Relaxed structures from a DFT study of these cases:
- a 2-atom Bi cluster on bare ZrN(100)
- a single Bi adatom on bare ZrN(100)
- a 3-atom Bi cluster on bare ZrN(100)
- a 4-atom Bi cluster on bare ZrN(100)
- a 5-atom Bi cluster on bare ZrN(100)
- a 6-atom Bi cluster on bare ZrN(100)

They can include metastable forms and reference structures, such as a clean host or a free molecule. Learned potentials proposed many of the starting structures, and made any amorphous part.

A slab (BiN52Zr52), relaxed in r2SCAN+rVV10 with the first 52 atoms held:
105
Lattice="11.6696 0 0 0 11.6696 0 0 0 25.4" pbc="T T F"
N 0 0 2
Zr 2.244 0.449 2
N 4.488 0.898 2
Zr 6.732 1.346 2
N 8.977 1.795 2
Zr 11.221 2.244 2
N 1.795 2.693 2
Zr 4.04 3.142 2
N 6.284 3.591 2
Zr 8.528 4.04 2
N 10.772 4.488 2
Zr 1.346 4.937 2
N 3.591 5.386 2
Zr 5.835 5.835 2
N 8.079 6.284 2
Zr 10.323 6.732 2
N 0.898 7.181 2
Zr 3.142 7.63 2
N 5.386 8.079 2
Zr 7.63 8.528 2
N 9.874 8.977 2
Zr 0.449 9.425 2
N 2.693 9.874 2
Zr 4.937 10.323 2
N 7.181 10.772 2
Zr 9.425 11.221 2
Zr 0 0 4.289
N 2.244 0.449 4.289
Zr 4.488 0.898 4.289
N 6.732 1.346 4.289
Zr 8.977 1.795 4.289
N 11.221 2.244 4.289
Zr 1.795 2.693 4.289
N 4.04 3.142 4.289
Zr 6.284 3.591 4.289
N 8.528 4.04 4.289
Zr 10.772 4.488 4.289
N 1.346 4.937 4.289
Zr 3.591 5.386 4.289
N 5.835 5.835 4.289
Zr 8.079 6.284 4.289
N 10.323 6.732 4.289
Zr 0.898 7.181 4.289
N 3.142 7.63 4.289
Zr 5.386 8.079 4.289
N 7.63 8.528 4.289
Zr 9.874 8.977 4.289
N 0.449 9.425 4.289
Zr 2.693 9.874 4.289
N 4.937 10.323 4.289
Zr 7.181 10.772 4.289
N 9.425 11.221 4.289
N -0.001 0.004 6.606
Zr 2.245 0.45 6.579
N 4.493 0.899 6.606
Zr 6.735 1.351 6.578
Zr 11.216 2.247 6.578
N 1.792 2.692 6.602
Zr 4.042 3.143 6.577
Zr 8.528 4.04 6.555
Zr 1.345 4.936 6.577
N 3.594 5.387 6.602
Zr 5.84 5.832 6.578
Zr 10.32 6.728 6.578
N 0.893 7.18 6.606
Zr 3.141 7.63 6.579
N 5.387 8.075 6.606
Zr 7.631 8.526 6.577
N 9.876 8.973 6.602
Zr 0.448 9.427 6.579
N 2.693 9.874 6.603
Zr 4.938 10.322 6.579
N 7.18 10.775 6.602
Zr 9.425 11.223 6.577
N 8.974 1.802 6.654
N 6.291 3.593 6.654
N 10.765 4.486 6.654
N 8.081 6.277 6.654
Zr 4.484 0.888 8.777
Zr 1.809 2.689 8.774
N 8.528 4.04 8.758
Zr 3.577 5.39 8.774
Zr 0.902 7.191 8.777
Zr 5.376 8.083 8.777
Zr 9.878 8.991 8.773
Zr 2.693 9.874 8.777
Zr 7.177 10.758 8.774
Zr 0.01 11.666 8.777
N 2.244 0.445 8.927
N 6.726 1.337 8.872
Zr 8.986 1.74 8.852
N 11.23 2.238 8.872
N 4.045 3.14 8.935
Zr 6.228 3.581 8.852
Zr 10.828 4.498 8.852
N 1.341 4.939 8.935
N 5.825 5.841 8.872
Zr 8.069 6.34 8.852
N 10.329 6.742 8.872
N 3.142 7.635 8.927
N 7.628 8.522 8.935
N 0.453 9.425 8.927
N 4.933 10.324 8.927
N 9.427 11.227 8.935
Bi 8.528 4.04 11.06

A slab (BiN52Zr52), relaxed in RPBE with the first 52 atoms held:
105
Lattice="11.6696 0 0 0 11.6696 0 0 0 25.4" pbc="T T F"
N 0 0 2
Zr 2.244 0.449 2
N 4.488 0.898 2
Zr 6.732 1.346 2
N 8.977 1.795 2
Zr 11.221 2.244 2
N 1.795 2.693 2
Zr 4.04 3.142 2
N 6.284 3.591 2
Zr 8.528 4.04 2
N 10.772 4.488 2
Zr 1.346 4.937 2
N 3.591 5.386 2
Zr 5.835 5.835 2
N 8.079 6.284 2
Zr 10.323 6.732 2
N 0.898 7.181 2
Zr 3.142 7.63 2
N 5.386 8.079 2
Zr 7.63 8.528 2
N 9.874 8.977 2
Zr 0.449 9.425 2
N 2.693 9.874 2
Zr 4.937 10.323 2
N 7.181 10.772 2
Zr 9.425 11.221 2
Zr 0 0 4.289
N 2.244 0.449 4.289
Zr 4.488 0.898 4.289
N 6.732 1.346 4.289
Zr 8.977 1.795 4.289
N 11.221 2.244 4.289
Zr 1.795 2.693 4.289
N 4.04 3.142 4.289
Zr 6.284 3.591 4.289
N 8.528 4.04 4.289
Zr 10.772 4.488 4.289
N 1.346 4.937 4.289
Zr 3.591 5.386 4.289
N 5.835 5.835 4.289
Zr 8.079 6.284 4.289
N 10.323 6.732 4.289
Zr 0.898 7.181 4.289
N 3.142 7.63 4.289
Zr 5.386 8.079 4.289
N 7.63 8.528 4.289
Zr 9.874 8.977 4.289
N 0.449 9.425 4.289
Zr 2.693 9.874 4.289
N 4.937 10.323 4.289
Zr 7.181 10.772 4.289
N 9.425 11.221 4.289
N -0.001 0.004 6.636
Zr 2.245 0.45 6.618
N 4.492 0.898 6.636
Zr 6.735 1.351 6.62
Zr 11.217 2.247 6.62
N 1.793 2.692 6.631
Zr 4.041 3.143 6.617
Zr 8.528 4.04 6.597
Zr 1.345 4.936 6.617
N 3.594 5.387 6.631
Zr 5.839 5.832 6.62
Zr 10.32 6.729 6.62
N 0.894 7.181 6.636
Zr 3.141 7.629 6.618
N 5.387 8.075 6.636
Zr 7.631 8.526 6.617
N 9.876 8.974 6.631
Zr 0.448 9.427 6.618
N 2.693 9.874 6.635
Zr 4.938 10.322 6.618
N 7.18 10.775 6.631
Zr 9.425 11.223 6.617
N 8.975 1.802 6.688
N 6.291 3.592 6.688
N 10.765 4.487 6.688
N 8.081 6.277 6.688
Zr 4.484 0.887 8.833
Zr 1.81 2.688 8.829
N 8.528 4.04 8.831
Zr 3.576 5.391 8.829
Zr 0.902 7.192 8.833
Zr 5.375 8.084 8.833
Zr 9.879 8.991 8.829
Zr 2.693 9.874 8.835
Zr 7.177 10.758 8.829
Zr 0.011 11.665 8.833
Zr 8.986 1.742 8.914
Zr 6.23 3.582 8.914
Zr 10.826 4.497 8.914
Zr 8.07 6.337 8.914
N 2.244 0.445 9.006
N 6.726 1.336 8.952
N 11.231 2.237 8.952
N 4.045 3.14 9.016
N 1.341 4.939 9.016
N 5.824 5.842 8.952
N 10.33 6.743 8.952
N 3.142 7.634 9.006
N 7.628 8.522 9.016
N 0.453 9.425 9.006
N 4.933 10.324 9.006
N 9.427 11.226 9.016
Bi 8.528 4.04 11.192

A slab (BiN52Zr52), relaxed in PBEsol with the first 52 atoms held:
105
Lattice="11.6696 0 0 0 11.6696 0 0 0 25.4" pbc="T T F"
N 0 0 2
Zr 2.244 0.449 2
N 4.488 0.898 2
Zr 6.732 1.346 2
N 8.977 1.795 2
Zr 11.221 2.244 2
N 1.795 2.693 2
Zr 4.04 3.142 2
N 6.284 3.591 2
Zr 8.528 4.04 2
N 10.772 4.488 2
Zr 1.346 4.937 2
N 3.591 5.386 2
Zr 5.835 5.835 2
N 8.079 6.284 2
Zr 10.323 6.732 2
N 0.898 7.181 2
Zr 3.142 7.63 2
N 5.386 8.079 2
Zr 7.63 8.528 2
N 9.874 8.977 2
Zr 0.449 9.425 2
N 2.693 9.874 2
Zr 4.937 10.323 2
N 7.181 10.772 2
Zr 9.425 11.221 2
Zr 0 0 4.289
N 2.244 0.449 4.289
Zr 4.488 0.898 4.289
N 6.732 1.346 4.289
Zr 8.977 1.795 4.289
N 11.221 2.244 4.289
Zr 1.795 2.693 4.289
N 4.04 3.142 4.289
Zr 6.284 3.591 4.289
N 8.528 4.04 4.289
Zr 10.772 4.488 4.289
N 1.346 4.937 4.289
Zr 3.591 5.386 4.289
N 5.835 5.835 4.289
Zr 8.079 6.284 4.289
N 10.323 6.732 4.289
Zr 0.898 7.181 4.289
N 3.142 7.63 4.289
Zr 5.386 8.079 4.289
N 7.63 8.528 4.289
Zr 9.874 8.977 4.289
N 0.449 9.425 4.289
Zr 2.693 9.874 4.289
N 4.937 10.323 4.289
Zr 7.181 10.772 4.289
N 9.425 11.221 4.289
Zr 8.528 4.04 6.539
N -0.001 0.003 6.579
Zr 2.245 0.45 6.554
N 4.492 0.898 6.579
Zr 6.735 1.351 6.556
N 8.975 1.801 6.621
Zr 11.216 2.247 6.556
N 1.793 2.692 6.575
Zr 4.041 3.143 6.553
N 6.289 3.592 6.621
N 10.767 4.487 6.621
Zr 1.345 4.936 6.553
N 3.593 5.387 6.575
Zr 5.839 5.833 6.556
N 8.081 6.278 6.621
Zr 10.321 6.728 6.556
N 0.894 7.181 6.579
Zr 3.141 7.629 6.554
N 5.387 8.076 6.579
Zr 7.631 8.527 6.553
N 9.875 8.974 6.575
Zr 0.448 9.426 6.554
N 2.693 9.874 6.578
Zr 4.938 10.322 6.554
N 7.18 10.774 6.575
Zr 9.425 11.222 6.553
Zr 4.484 0.888 8.73
Zr 1.809 2.689 8.727
N 8.528 4.04 8.715
Zr 3.577 5.39 8.727
Zr 0.902 7.191 8.73
Zr 5.376 8.083 8.73
Zr 9.878 8.99 8.727
Zr 2.693 9.874 8.73
Zr 7.177 10.759 8.727
Zr 0.01 11.666 8.73
N 6.724 1.335 8.839
Zr 8.986 1.738 8.798
N 11.232 2.236 8.839
Zr 6.226 3.581 8.798
Zr 10.829 4.498 8.798
N 5.823 5.843 8.839
Zr 8.069 6.341 8.798
N 10.332 6.744 8.839
N 2.244 0.444 8.882
N 4.043 3.14 8.891
N 1.343 4.939 8.891
N 3.142 7.636 8.882
N 7.628 8.524 8.891
N 0.454 9.425 8.881
N 4.932 10.323 8.882
N 9.428 11.225 8.891
Bi 8.528 4.04 10.991

A slab (Bi2N52Zr52), relaxed in r2SCAN+rVV10 with the first 52 atoms held:
106
Lattice="11.6696 0 0 0 11.6696 0 0 0 25.4" pbc="T T F"
N 0 0 2
Zr 2.244 0.449 2
N 4.488 0.898 2
Zr 6.732 1.346 2
N 8.977 1.795 2
Zr 11.221 2.244 2
N 1.795 2.693 2
Zr 4.04 3.142 2
N 6.284 3.591 2
Zr 8.528 4.04 2
N 10.772 4.488 2
Zr 1.346 4.937 2
N 3.591 5.386 2
Zr 5.835 5.835 2
N 8.079 6.284 2
Zr 10.323 6.732 2
N 0.898 7.181 2
Zr 3.142 7.63 2
N 5.386 8.079 2
Zr 7.63 8.528 2
N 9.874 8.977 2
Zr 0.449 9.425 2
N 2.693 9.874 2
Zr 4.937 10.323 2
N 7.181 10.772 2
Zr 9.425 11.221 2
Zr 0 0 4.289
N 2.244 0.449 4.289
Zr 4.488 0.898 4.289
N 6.732 1.346 4.289
Zr 8.977 1.795 4.289
N 11.221 2.244 4.289
Zr 1.795 2.693 4.289
N 4.04 3.142 4.289
Zr 6.284 3.591 4.289
N 8.528 4.04 4.289
Zr 10.772 4.488 4.289
N 1.346 4.937 4.289
Zr 3.591 5.386 4.289
N 5.835 5.835 4.289
Zr 8.079 6.284 4.289
N 10.323 6.732 4.289
Zr 0.898 7.181 4.289
N 3.142 7.63 4.289
Zr 5.386 8.079 4.289
N 7.63 8.528 4.289
Zr 9.874 8.977 4.289
N 0.449 9.425 4.289
Zr 2.693 9.874 4.289
N 4.937 10.323 4.289
Zr 7.181 10.772 4.289
N 9.425 11.221 4.289
Zr 2.23 0.428 6.577
N 4.477 0.887 6.616
Zr 6.726 1.352 6.586
N 8.978 1.79 6.623
Zr 11.222 2.236 6.577
N 1.792 2.689 6.628
Zr 4.037 3.134 6.582
N 6.282 3.593 6.601
Zr 8.528 4.048 6.582
N 10.773 4.496 6.624
Zr 1.34 4.949 6.575
N 3.585 5.392 6.633
Zr 5.841 5.833 6.587
N 8.089 6.294 6.617
Zr 10.334 6.755 6.577
Zr 3.112 7.648 6.575
N 5.381 8.079 6.636
Zr 7.643 8.535 6.57
Zr 0.449 9.425 6.571
Zr 4.918 10.319 6.568
N 7.181 10.775 6.633
Zr 9.445 11.21 6.571
N 0.903 7.177 6.662
N 9.877 8.984 6.66
N 2.696 9.869 6.662
N 11.663 11.666 6.66
N 0.48 9.406 8.671
Zr 4.49 0.903 8.784
Zr 8.969 1.805 8.788
Zr 1.794 2.684 8.788
Zr 6.282 3.592 8.778
Zr 10.77 4.489 8.786
Zr 3.592 5.378 8.795
Zr 8.075 6.283 8.786
N 3.212 7.587 8.769
Zr 5.385 8.078 8.793
Zr 7.186 10.78 8.79
N 9.377 11.25 8.824
Zr 11.655 0 8.94
N 2.232 0.44 8.896
N 6.729 1.342 8.929
N 11.219 2.247 8.911
N 4.03 3.14 8.925
N 8.529 4.048 8.928
N 1.342 4.94 8.878
N 5.828 5.845 8.925
N 10.331 6.743 8.895
N 7.629 8.535 8.901
Zr 9.873 8.988 8.939
N 4.93 10.323 8.873
Zr 0.883 7.217 8.986
Zr 2.652 9.876 8.984
Bi 1.96 8.42 11.609
Bi 11.136 10.077 11.607

A slab (Bi2N52Zr52), relaxed in r2SCAN+rVV10 with the first 52 atoms held:
106
Lattice="11.6696 0 0 0 11.6696 0 0 0 25.4" pbc="T T F"
N 0 0 2
Zr 2.244 0.449 2
N 4.488 0.898 2
Zr 6.732 1.346 2
N 8.977 1.795 2
Zr 11.221 2.244 2
N 1.795 2.693 2
Zr 4.04 3.142 2
N 6.284 3.591 2
Zr 8.528 4.04 2
N 10.772 4.488 2
Zr 1.346 4.937 2
N 3.591 5.386 2
Zr 5.835 5.835 2
N 8.079 6.284 2
Zr 10.323 6.732 2
N 0.898 7.181 2
Zr 3.142 7.63 2
N 5.386 8.079 2
Zr 7.63 8.528 2
N 9.874 8.977 2
Zr 0.449 9.425 2
N 2.693 9.874 2
Zr 4.937 10.323 2
N 7.181 10.772 2
Zr 9.425 11.221 2
Zr 0 0 4.289
N 2.244 0.449 4.289
Zr 4.488 0.898 4.289
N 6.732 1.346 4.289
Zr 8.977 1.795 4.289
N 11.221 2.244 4.289
Zr 1.795 2.693 4.289
N 4.04 3.142 4.289
Zr 6.284 3.591 4.289
N 8.528 4.04 4.289
Zr 10.772 4.488 4.289
N 1.346 4.937 4.289
Zr 3.591 5.386 4.289
N 5.835 5.835 4.289
Zr 8.079 6.284 4.289
N 10.323 6.732 4.289
Zr 0.898 7.181 4.289
N 3.142 7.63 4.289
Zr 5.386 8.079 4.289
N 7.63 8.528 4.289
Zr 9.874 8.977 4.289
N 0.449 9.425 4.289
Zr 2.693 9.874 4.289
N 4.937 10.323 4.289
Zr 7.181 10.772 4.289
N 9.425 11.221 4.289
N 11.668 0.003 6.635
Zr 2.238 0.464 6.57
N 4.478 0.908 6.617
Zr 6.724 1.349 6.583
N 8.982 1.799 6.629
Zr 11.234 2.267 6.572
Zr 4.018 3.154 6.578
N 6.278 3.593 6.625
Zr 8.537 4.043 6.576
Zr 1.347 4.937 6.572
Zr 5.825 5.831 6.576
N 8.085 6.281 6.625
Zr 10.345 6.72 6.578
Zr 3.128 7.607 6.572
N 5.381 8.076 6.629
Zr 7.638 8.526 6.583
N 9.884 8.966 6.617
Zr 0.455 9.411 6.57
N 2.695 9.871 6.635
Zr 4.94 10.329 6.587
N 7.181 10.772 6.604
Zr 9.422 11.215 6.587
N 1.788 2.692 6.663
N 10.771 4.482 6.663
N 3.591 5.393 6.662
N 0.905 7.182 6.662
N 1.346 4.937 8.67
Zr 11.665 0.003 8.794
Zr 4.489 0.896 8.786
Zr 8.968 1.792 8.793
N 11.184 2.186 8.794
Zr 6.279 3.591 8.788
Zr 8.084 6.283 8.788
N 3.179 7.688 8.795
Zr 5.394 8.082 8.793
Zr 9.874 8.978 8.786
Zr 2.697 9.871 8.794
Zr 7.181 10.772 8.78
N 2.241 0.451 8.887
N 6.727 1.351 8.927
N 4.025 3.153 8.896
N 8.528 4.041 8.894
N 5.834 5.833 8.894
N 10.337 6.721 8.896
N 7.635 8.523 8.927
N 0.452 9.423 8.887
N 4.931 10.321 8.928
N 9.432 11.223 8.928
Zr 1.788 2.711 8.962
Zr 10.789 4.486 8.963
Zr 3.574 5.388 8.963
Zr 0.905 7.163 8.961
Bi 0.513 3.686 11.623
Bi 2.177 6.184 11.623

A slab (Bi2N52Zr52), relaxed in r2SCAN+rVV10 with the first 52 atoms held:
106
Lattice="11.6696 0 0 0 11.6696 0 0 0 25.4" pbc="T T F"
N 0 0 2
Zr 2.244 0.449 2
N 4.488 0.898 2
Zr 6.732 1.346 2
N 8.977 1.795 2
Zr 11.221 2.244 2
N 1.795 2.693 2
Zr 4.04 3.142 2
N 6.284 3.591 2
Zr 8.528 4.04 2
N 10.772 4.488 2
Zr 1.346 4.937 2
N 3.591 5.386 2
Zr 5.835 5.835 2
N 8.079 6.284 2
Zr 10.323 6.732 2
N 0.898 7.181 2
Zr 3.142 7.63 2
N 5.386 8.079 2
Zr 7.63 8.528 2
N 9.874 8.977 2
Zr 0.449 9.425 2
N 2.693 9.874 2
Zr 4.937 10.323 2
N 7.181 10.772 2
Zr 9.425 11.221 2
Zr 0 0 4.289
N 2.244 0.449 4.289
Zr 4.488 0.898 4.289
N 6.732 1.346 4.289
Zr 8.977 1.795 4.289
N 11.221 2.244 4.289
Zr 1.795 2.693 4.289
N 4.04 3.142 4.289
Zr 6.284 3.591 4.289
N 8.528 4.04 4.289
Zr 10.772 4.488 4.289
N 1.346 4.937 4.289
Zr 3.591 5.386 4.289
N 5.835 5.835 4.289
Zr 8.079 6.284 4.289
N 10.323 6.732 4.289
Zr 0.898 7.181 4.289
N 3.142 7.63 4.289
Zr 5.386 8.079 4.289
N 7.63 8.528 4.289
Zr 9.874 8.977 4.289
N 0.449 9.425 4.289
Zr 2.693 9.874 4.289
N 4.937 10.323 4.289
Zr 7.181 10.772 4.289
N 9.425 11.221 4.289
Zr 2.225 0.444 6.568
N 4.488 0.9 6.633
Zr 6.752 1.336 6.57
Zr 11.207 2.223 6.577
N 1.784 2.682 6.616
Zr 4.033 3.148 6.586
N 6.285 3.585 6.621
Zr 8.528 4.032 6.577
N 10.769 4.485 6.628
Zr 1.344 4.929 6.582
N 3.589 5.388 6.6
Zr 5.834 5.842 6.583
N 8.08 6.292 6.624
Zr 10.316 6.745 6.574
N 0.892 7.187 6.633
Zr 3.148 7.628 6.588
N 5.396 8.089 6.618
Zr 7.641 8.55 6.578
Zr 0.419 9.444 6.575
N 2.688 9.874 6.637
Zr 4.95 10.33 6.57
Zr 9.425 11.22 6.571
N 8.971 1.792 6.659
N 9.879 8.972 6.663
N 7.184 10.78 6.659
N 0.003 11.665 6.662
N 9.46 11.198 8.671
Zr 4.495 0.907 8.789
N 6.685 1.375 8.827
Zr 1.799 2.699 8.783
Zr 6.276 3.6 8.788
Zr 10.771 4.478 8.788
Zr 3.589 5.387 8.778
Zr 8.076 6.282 8.786
Zr 0.899 7.173 8.795
Zr 5.382 8.078 8.786
N 0.52 9.382 8.768
Zr 2.691 9.874 8.795
N 2.239 0.45 8.871
Zr 8.96 1.798 8.936
N 11.209 2.235 8.897
N 4.036 3.137 8.93
N 8.526 4.042 8.913
N 1.337 4.935 8.925
N 5.835 5.843 8.928
N 10.319 6.734 8.876
N 3.134 7.64 8.926
N 7.637 8.537 8.894
N 4.935 10.331 8.903
Zr 7.178 10.784 8.938
Zr 11.624 0.003 8.985
Zr 9.858 9.014 8.986
Bi 8.458 0.188 11.603
Bi 10.952 10.2 11.609

A slab (Bi2N52Zr52), relaxed in RPBE with the first 52 atoms held:
106
Lattice="11.6696 0 0 0 11.6696 0 0 0 25.4" pbc="T T F"
N 0 0 2
Zr 2.244 0.449 2
N 4.488 0.898 2
Zr 6.732 1.346 2
N 8.977 1.795 2
Zr 11.221 2.244 2
N 1.795 2.693 2
Zr 4.04 3.142 2
N 6.284 3.591 2
Zr 8.528 4.04 2
N 10.772 4.488 2
Zr 1.346 4.937 2
N 3.591 5.386 2
Zr 5.835 5.835 2
N 8.079 6.284 2
Zr 10.323 6.732 2
N 0.898 7.181 2
Zr 3.142 7.63 2
N 5.386 8.079 2
Zr 7.63 8.528 2
N 9.874 8.977 2
Zr 0.449 9.425 2
N 2.693 9.874 2
Zr 4.937 10.323 2
N 7.181 10.772 2
Zr 9.425 11.221 2
Zr 0 0 4.289
N 2.244 0.449 4.289
Zr 4.488 0.898 4.289
N 6.732 1.346 4.289
Zr 8.977 1.795 4.289
N 11.221 2.244 4.289
Zr 1.795 2.693 4.289
N 4.04 3.142 4.289
Zr 6.284 3.591 4.289
N 8.528 4.04 4.289
Zr 10.772 4.488 4.289
N 1.346 4.937 4.289
Zr 3.591 5.386 4.289
N 5.835 5.835 4.289
Zr 8.079 6.284 4.289
N 10.323 6.732 4.289
Zr 0.898 7.181 4.289
N 3.142 7.63 4.289
Zr 5.386 8.079 4.289
N 7.63 8.528 4.289
Zr 9.874 8.977 4.289
N 0.449 9.425 4.289
Zr 2.693 9.874 4.289
N 4.937 10.323 4.289
Zr 7.181 10.772 4.289
N 9.425 11.221 4.289
Zr 2.232 0.431 6.621
N 4.479 0.891 6.644
Zr 6.727 1.35 6.625
N 8.977 1.792 6.65
Zr 11.222 2.237 6.62
Zr 4.034 3.135 6.62
N 6.282 3.593 6.635
Zr 8.53 4.047 6.621
N 10.772 4.496 6.647
Zr 1.34 4.949 6.618
Zr 5.838 5.836 6.628
N 8.087 6.292 6.644
Zr 10.333 6.751 6.621
Zr 3.115 7.646 6.619
Zr 7.641 8.534 6.613
Zr 0.451 9.425 6.616
Zr 4.918 10.32 6.611
Zr 9.442 11.213 6.615
N 1.792 2.69 6.652
N 3.586 5.392 6.66
N 0.902 7.179 6.694
N 5.379 8.08 6.66
N 9.878 8.984 6.691
N 2.695 9.87 6.696
N 7.181 10.774 6.655
N 11.665 11.665 6.69
Zr 4.49 0.901 8.84
Zr 8.97 1.805 8.843
Zr 1.793 2.687 8.841
Zr 6.281 3.593 8.836
Zr 10.771 4.488 8.84
Zr 3.59 5.378 8.849
Zr 8.075 6.285 8.842
N 3.202 7.592 8.848
Zr 5.388 8.081 8.846
N 0.475 9.407 8.755
Zr 7.184 10.78 8.84
N 9.384 11.248 8.911
Zr 11.656 0.004 8.988
N 2.237 0.444 8.977
N 6.729 1.345 9.007
N 11.219 2.248 8.998
N 4.033 3.141 9.002
N 8.525 4.047 9.004
N 1.341 4.939 8.965
N 5.829 5.843 9.004
N 10.327 6.74 8.978
Zr 0.883 7.212 9.043
N 7.628 8.534 8.991
Zr 9.87 8.987 8.986
Zr 2.655 9.878 9.044
N 4.93 10.326 8.96
Bi 1.995 8.394 11.761
Bi 11.176 10.069 11.759

A slab (Bi2N52Zr52), relaxed in PBEsol with the first 52 atoms held:
106
Lattice="11.6696 0 0 0 11.6696 0 0 0 25.4" pbc="T T F"
N 0 0 2
Zr 2.244 0.449 2
N 4.488 0.898 2
Zr 6.732 1.346 2
N 8.977 1.795 2
Zr 11.221 2.244 2
N 1.795 2.693 2
Zr 4.04 3.142 2
N 6.284 3.591 2
Zr 8.528 4.04 2
N 10.772 4.488 2
Zr 1.346 4.937 2
N 3.591 5.386 2
Zr 5.835 5.835 2
N 8.079 6.284 2
Zr 10.323 6.732 2
N 0.898 7.181 2
Zr 3.142 7.63 2
N 5.386 8.079 2
Zr 7.63 8.528 2
N 9.874 8.977 2
Zr 0.449 9.425 2
N 2.693 9.874 2
Zr 4.937 10.323 2
N 7.181 10.772 2
Zr 9.425 11.221 2
Zr 0 0 4.289
N 2.244 0.449 4.289
Zr 4.488 0.898 4.289
N 6.732 1.346 4.289
Zr 8.977 1.795 4.289
N 11.221 2.244 4.289
Zr 1.795 2.693 4.289
N 4.04 3.142 4.289
Zr 6.284 3.591 4.289
N 8.528 4.04 4.289
Zr 10.772 4.488 4.289
N 1.346 4.937 4.289
Zr 3.591 5.386 4.289
N 5.835 5.835 4.289
Zr 8.079 6.284 4.289
N 10.323 6.732 4.289
Zr 0.898 7.181 4.289
N 3.142 7.63 4.289
Zr 5.386 8.079 4.289
N 7.63 8.528 4.289
Zr 9.874 8.977 4.289
N 0.449 9.425 4.289
Zr 2.693 9.874 4.289
N 4.937 10.323 4.289
Zr 7.181 10.772 4.289
N 9.425 11.221 4.289
Zr 0.447 9.427 6.547
Zr 4.922 10.32 6.55
Zr 2.236 0.435 6.557
N 4.482 0.892 6.585
Zr 6.73 1.349 6.558
N 8.978 1.792 6.587
Zr 11.222 2.238 6.556
N 1.794 2.693 6.591
Zr 4.037 3.139 6.556
N 6.282 3.593 6.577
Zr 8.526 4.043 6.556
N 10.771 4.494 6.588
Zr 1.34 4.949 6.552
N 3.584 5.392 6.601
Zr 5.836 5.836 6.56
N 8.083 6.288 6.586
Zr 10.33 6.747 6.557
N 0.897 7.178 6.628
Zr 3.109 7.65 6.566
N 5.378 8.08 6.598
Zr 7.638 8.533 6.552
N 9.878 8.981 6.616
N 2.695 9.874 6.627
N 7.18 10.773 6.593
Zr 9.439 11.213 6.558
N 11.667 11.666 6.616
Zr 4.491 0.901 8.733
Zr 8.973 1.798 8.737
Zr 1.796 2.685 8.736
Zr 6.282 3.592 8.731
Zr 10.77 4.485 8.734
Zr 3.588 5.381 8.749
Zr 8.076 6.284 8.736
Zr 5.388 8.083 8.746
N 0.484 9.403 8.666
Zr 7.191 10.778 8.737
Zr 11.662 0.015 8.835
N 1.339 4.932 8.837
N 3.218 7.58 8.751
Zr 9.861 8.976 8.833
N 4.94 10.331 8.834
N 9.395 11.242 8.835
N 2.245 0.458 8.859
N 6.73 1.345 8.882
N 11.219 2.25 8.88
N 4.034 3.141 8.879
N 8.524 4.044 8.879
N 5.829 5.839 8.88
N 10.315 6.725 8.857
Zr 0.865 7.215 8.9
N 7.627 8.533 8.874
Zr 2.646 9.892 8.899
Bi 2.26 8.216 11.484
Bi 11.492 9.833 11.455

A slab (Bi3N52Zr52), relaxed in r2SCAN+rVV10 with the first 52 atoms held:
107
Lattice="11.6696 0 0 0 11.6696 0 0 0 25.4" pbc="T T F"
N 0 0 2
Zr 2.244 0.449 2
N 4.488 0.898 2
Zr 6.732 1.346 2
N 8.977 1.795 2
Zr 11.221 2.244 2
N 1.795 2.693 2
Zr 4.04 3.142 2
N 6.284 3.591 2
Zr 8.528 4.04 2
N 10.772 4.488 2
Zr 1.346 4.937 2
N 3.591 5.386 2
Zr 5.835 5.835 2
N 8.079 6.284 2
Zr 10.323 6.732 2
N 0.898 7.181 2
Zr 3.142 7.63 2
N 5.386 8.079 2
Zr 7.63 8.528 2
N 9.874 8.977 2
Zr 0.449 9.425 2
N 2.693 9.874 2
Zr 4.937 10.323 2
N 7.181 10.772 2
Zr 9.425 11.221 2
Zr 0 0 4.289
N 2.244 0.449 4.289
Zr 4.488 0.898 4.289
N 6.732 1.346 4.289
Zr 8.977 1.795 4.289
N 11.221 2.244 4.289
Zr 1.795 2.693 4.289
N 4.04 3.142 4.289
Zr 6.284 3.591 4.289
N 8.528 4.04 4.289
Zr 10.772 4.488 4.289
N 1.346 4.937 4.289
Zr 3.591 5.386 4.289
N 5.835 5.835 4.289
Zr 8.079 6.284 4.289
N 10.323 6.732 4.289
Zr 0.898 7.181 4.289
N 3.142 7.63 4.289
Zr 5.386 8.079 4.289
N 7.63 8.528 4.289
Zr 9.874 8.977 4.289
N 0.449 9.425 4.289
Zr 2.693 9.874 4.289
N 4.937 10.323 4.289
Zr 7.181 10.772 4.289
N 9.425 11.221 4.289
N 11.668 0.006 6.622
Zr 2.237 0.465 6.58
N 4.484 0.907 6.623
Zr 6.736 1.345 6.581
N 8.987 1.8 6.618
Zr 11.231 2.269 6.573
Zr 4.011 3.16 6.577
N 6.277 3.589 6.627
Zr 8.542 4.047 6.571
N 10.776 4.49 6.648
Zr 1.341 4.941 6.58
Zr 5.819 5.83 6.58
N 8.081 6.283 6.621
Zr 10.342 6.721 6.574
Zr 3.126 7.608 6.574
N 5.376 8.073 6.618
Zr 7.633 8.528 6.584
N 9.881 8.967 6.616
Zr 0.453 9.411 6.573
N 2.694 9.871 6.624
Zr 4.938 10.321 6.578
N 7.181 10.772 6.599
Zr 9.425 11.218 6.583
N 1.794 2.7 6.678
N 3.584 5.385 6.682
N 0.899 7.178 6.651
N 1.329 4.947 8.742
Zr 4.49 0.892 8.783
Zr 8.971 1.789 8.784
N 11.212 2.212 8.828
N 4.103 3.103 8.771
Zr 6.285 3.593 8.785
Zr 8.081 6.288 8.785
N 3.17 7.655 8.823
Zr 5.396 8.081 8.782
Zr 9.87 8.982 8.785
Zr 2.694 9.874 8.785
Zr 7.185 10.768 8.776
Zr 0 11.665 8.783
N 2.238 0.461 8.91
N 6.726 1.353 8.921
N 8.52 4.04 8.903
Zr 10.765 4.49 8.932
N 5.822 5.835 8.906
N 10.316 6.736 8.874
Zr 0.89 7.181 8.935
N 7.633 8.522 8.93
N 0.452 9.432 8.905
N 4.931 10.321 8.92
N 9.428 11.225 8.927
Zr 1.769 2.733 8.969
Zr 3.541 5.394 8.975
Bi 2.895 3.855 11.711
Bi 1.615 6.588 11.934
Bi 11.566 4.139 11.954
